Simulation summary

DFT (LDA) predicts that scandium incorporated on the calcium sublattice in CaCu3S3 in R-3, #148 (1 in 8) has a density of states N(E) averaged over approximately E_F ± 0.4 eV of 0.597 states/eV per atom.

DFT-r2SCAN predicts that a neutral Al vacancy in YbCuAl2 in C2/m (36-atom cell) has a density of states N(E) averaged over approximately E_F ± 0.4 eV of 0.376 states/eV per atom.

DFT-PBEsol gives calcium incorporated on the manganese sublattice in Fe2MnSi in Fm-3m, #225 (1 in 8) a density of states N(E) averaged over approximately E_F ± 0.4 eV of 0.719 states/eV per atom, a spin polarization P close to the Fermi level of 71.54 %, a total spin moment per cell of 19 Bohr magnetons and a maximum site-projected spin moment of 2.560 Bohr magnetons.

DFT-r2SCAN gives a neutral nickel-on-iron antisite defect in Fe3NiSi4 in R3, #146 (32-atom cell) a density of states N(E) averaged over approximately E_F ± 0.4 eV of 0.354 states/eV per atom, a spin polarization P close to the Fermi level of -27.59 %, a total spin moment per cell of 6.573 Bohr magnetons and a maximum site-projected spin moment of 0.873 Bohr magnetons.

AM05 gives lithium incorporated on the palladium sublattice in CoFeP2Pd2 in P-4m2, #115 (1 in 8) a density of states N(E) averaged over approximately E_F ± 0.4 eV of 0.566 states/eV per atom.

DFT-r2SCAN gives the neutral sulfur vacancy in CuIn2MnS4 in I-42m, #121 (32-atom cell) a density of states N(E) averaged over approximately E_F ± 0.4 eV of 0.134 states/eV per atom, a spin polarization P close to the Fermi level of 9.07 %, a total spin moment per cell of 17.99 Bohr magnetons and a maximum site-projected spin moment of 4.323 Bohr magnetons.

DFT-HSE06 predicts that neutral interstitial nitrogen in Al9Mo2Ni in P1, #1 (36-atom cell) has a density of states N(E) averaged over approximately E_F ± 0.4 eV of 0.251 states/eV per atom.

DFT-r2SCAN predicts that a neutral native gold interstitial in Au5BiMg in P4/mmm, #123 (28-atom cell) has a density of states N(E) averaged over approximately E_F ± 0.4 eV of 0.322 states/eV per atom.

DFT-PBEsol gives the neutral hafnium vacancy in ordered Hf0.5Zr0.5Al2 in F-43m, #216 (24-atom cell) a density of states N(E) averaged over approximately E_F ± 0.4 eV of 0.423 states/eV per atom.

SOGGA predicts that the neutral platinum vacancy (next to 3 Ni and 9 Pt) in CoNi2Pt2 in R3m, #160 (35-atom cell) has a density of states N(E) averaged over approximately E_F ± 0.4 eV of 1.385 states/eV per atom, a spin polarization P close to the Fermi level of -55.78 %, a total spin moment per cell of 26.21 Bohr magnetons and a maximum site-projected spin moment of 1.909 Bohr magnetons.

DFT-r2SCAN predicts that boron incorporated on the carbon sublattice in CNTi3Zn in P-3m1, #164 (1 in 8) has a density of states N(E) averaged over approximately E_F ± 0.4 eV of 0.443 states/eV per atom.

HISS gives a neutral Pt interstitial in HfPtSi in P21/m (36-atom cell) a density of states N(E) averaged over approximately E_F ± 0.4 eV of 0.220 states/eV per atom.

PBEsol+D4 predicts that the neutral nitrogen vacancy in rocksalt NNp (32-atom cell) has a density of states N(E) averaged over approximately E_F ± 0.4 eV of 1.979 states/eV per atom, a spin polarization P close to the Fermi level of 68.41 %, a total spin moment per cell of 43.63 Bohr magnetons and a maximum site-projected spin moment of 2.370 Bohr magnetons.

rSCAN predicts that the neutral palladium vacancy (site 2 of 3) in Nb2Pd5Ru in Pbam, #55 (32-atom cell) has a density of states N(E) averaged over approximately E_F ± 0.4 eV of 0.608 states/eV per atom.

DFT-r2SCAN predicts that the neutral carbon vacancy (next to 4 Hf and 2 Ti) in C2HfNTi2 in I4mm, #107 (30-atom cell) has a density of states N(E) averaged over approximately E_F ± 0.4 eV of 0.262 states/eV per atom.

DFT-HSE06 gives C2N2NbZr3 in R-3m, #166 a density of states N(E) averaged over approximately E_F ± 0.4 eV of 0.265 states/eV per atom.

DFT (LDA) predicts that MoTa3 in P4/nmm, #129 has a density of states N(E) averaged over approximately E_F ± 0.4 eV of 1.098 states/eV per atom.

DFT-PBEsol gives lithium incorporated on the copper sublattice (4-fold site) in AgAs4Cu3Sr2 in C222, #21 (1 in 9) a density of states N(E) averaged over approximately E_F ± 0.4 eV of 0.327 states/eV per atom.

DFT-r2SCAN predicts that C2Cl15NSc10 in P1, #1 has a density of states N(E) averaged over approximately E_F ± 0.4 eV of 0.361 states/eV per atom.

DFT-r2SCAN gives zinc incorporated on the tantalum sublattice in B2Ta in P-3m1, #164 (1 in 18) a density of states N(E) averaged over approximately E_F ± 0.4 eV of 0.295 states/eV per atom.

r2SCAN+SOC gives germanium incorporated on the aluminum sublattice in β1-AlCu3 (1 in 8) a density of states N(E) averaged over approximately E_F ± 0.4 eV of 0.265 states/eV per atom.

DFT-r2SCAN gives As2La6P3S in C2/m, #12 a density of states N(E) averaged over approximately E_F ± 0.4 eV of 0.220 states/eV per atom.

OFR2 predicts that HfNi in P31m, #157 has a density of states N(E) averaged over approximately E_F ± 0.4 eV of 0.884 states/eV per atom.

DFT-r2SCAN predicts that gallium incorporated on the indium sublattice in InNTi2 MAX phase (1 in 8) has a density of states N(E) averaged over approximately E_F ± 0.4 eV of 0.494 states/eV per atom.